We ran detailed balance with unit sticking on r2SCAN+rVV10//rev-vdW-DF2 on Al(Me-amd)(C2H5)2 adsorbed on Al/Rh-terminated RhAl(110) (Me-amd: N,N'-dimethylacetamidinate) (remark: the same calculation in rev-vdW-DF2 missed its lab check on binding energies) and found that its log10 k_des(200 °C) in s⁻¹ is -0.4.
We ran B3LYP-D4/C-PCM with no outer waters on [Au(C2HO4)(H2O)3]2+ (solvent: water) (square planar, singlet, ligand bound by 1 carboxyl O, protonated at carboxyl O; ligand, in any protonation state: oxalate) and found that its Au–O_carboxyl bond distance is 1.976 angstrom, its length of the shortest Au–OH₂ bond is 2.008 angstrom and its longest Au–water bond distance is 2.040 angstrom.
We ran harmonic transition-state theory on RPBE//rev-vdW-DF2 on Ir(acac)(CO)2* → Ir(acac)(CO)* + CO* on Ir(111) (O precoverage 7.4 nm⁻²) (1.61 nm² cell, acac: acetylacetonate) (remark: may be too fast, as any rise to the separated fragments isn't counted; the reactant is unbound in this method, so this means little) and found that its log₁₀ of the forward rate constant k_f (s⁻¹) at 200 °C is 8.4, its log₁₀ of the forward rate constant k_f (s⁻¹) at 300 °C is 9.1 and its log₁₀ of the forward rate constant k_f (s⁻¹) at 400 °C is 9.7.
When the point defect Ti(Mg) in magnesium oxide (charge +1, 1 unpaired electron, no free-carrier scattering, 1e20 defects/cm³) is calculated with PBEsol (partly with r2SCAN force constants) + T-matrix and Boltzmann transport (remark: the same calculation in r2SCAN missed its lab check on dopants that give free carriers; the defect's scattering is probably a little low; leaves out scattering by the defect's spin or reorientation; sensitive to a small gap between the defect's levels), the average inverse relaxation time for phonon-defect scattering at 2 THz is 0.15 ns⁻¹, the average inverse relaxation time for phonon-defect scattering at 3 THz is 0.67 ns⁻¹, the average inverse relaxation time for phonon-defect scattering at 4 THz is 2.3 ns⁻¹, the average inverse relaxation time for phonon-defect scattering at 6 THz is 38 ns⁻¹, the average inverse relaxation time for phonon-defect scattering at 8 THz is 57 ns⁻¹ and the average inverse relaxation time for phonon-defect scattering at 12 THz is 110 ns⁻¹.
When the reaction 1/2 [Cu(Me-amd)]2(g) → Cu(s) + CH3CHNCH3(g) + HCN(g) + 1/2 H2(g) (Me-amd: N,N'-dimethylacetamidinate) is calculated with CCSD(T) with measured sublimation enthalpies, the change in enthalpy on reaction, ΔH, at 298 K is 1.34 eV.
When interstitial Ni in monoclinic ZrO2 in P21/c (charge +2) is calculated with HSE06 (partly with r2SCAN force constants) + T-matrix (remark: not checked against measurements; the defect's scattering is probably a little low; a charged defect's resonance can depend on the cell's size; the host's anharmonic force constants fit less well than usual), the ν_res, lowest resonant scattering frequency of phonons, sharp or broad, from phase shifts is 4.5 THz.
We ran PBEsol + Kubo-Greenwood on Sn randomly substituted for Al in cubic nickel monoaluminide in Pm-3m (11.8 per 100 lattice sites, or 24% of the Al sites, atoms at rest, averaged over directions) and found that its residual resistivity ρ_0 is 9.4 uOhm cm and its residual resistivity per unit defect concentration is 0.80 μΩ cm per % of sites.
When the etch step *Ti + *OH + HI(g) → *Ti-I + H2O(g) (HI turning OH into H2O) on hydroxylated anatase TiO2(001), with 4.7 terminal OH per nm² (1.28 nm² cell) is calculated with r2SCAN+rVV10, the ZPE correction to the adsorption energy before reaction is 0.04 eV and the ΔE_ZPE for the reaction, from isolated reactants to isolated products is 0.07 eV.
We ran transition-state theory with Eckart tunneling on PW6B95-D3(BJ)//ωB97X-D3(BJ) on the gas-phase ligand exchange CuCl + GeH4 → CuH + GeH3Cl (remark: not checked against measurements) and found that its decadic logarithm of the reaction rate constant in cm³ per molecule per second at 100 °C in the high-pressure limit is -16.6, its decadic logarithm of the reaction rate constant in cm³ per molecule per second at 200 °C in the high-pressure limit is -15.0, its decadic logarithm of the reaction rate constant in cm³ per molecule per second at 300 °C in the high-pressure limit is -14.2 and its decadic logarithm of the reaction rate constant in cm³ per molecule per second at 400 °C in the high-pressure limit is -13.7.
We ran r2SCAN on HSE06 geometries on the (Ga(As)–As(Ga)) defect complex in gallium arsenide (charge +1, spin 1/2, about Cs symmetry, nucleus: Ga with 3 As at 2.43 to 2.48 Å and 1 Ga at 2.49 Å, 2.49 Å from the atom with the most spin, mean of 2 alike) (remark: probably depends on the cell's size; sensitive to the k-mesh; the isotropic part lacks core polarization; in a test radical the isotropic part was over 25% off the all-electron value) and found that its gallium-69 contact hyperfine constant is 168 MHz and its axial hyperfine coupling constant b of ⁶⁹Ga (with A∥ = a + 2b) is 37.1 MHz.
When W diffusion along the Σ11 symmetric tilt grain boundary of fcc Rh with boundary plane (113) and tilt axis [1-10] is calculated with PBEsol (remark: the same calculation in r2SCAN missed its lab check), the relative stability of substitutional W (energy above the lowest-energy W state there) is 0.00 eV and the ΔE(W_Rh–V_Rh) vs. the lowest-energy W configuration there is 1.69 eV.
When a pair of substitutional copper (replacing molybdenum) and interstitial hydrogen atoms in cubic molybdenum in Im-3m (108-site supercell, 3.60 Å apart, sharing 1 host neighbour, H beside 4 Mo) is calculated with PBEsol on rescaled r2SCAN geometries (remark: not checked against measurements), the binding energy (positive for attraction) is 0.054 eV.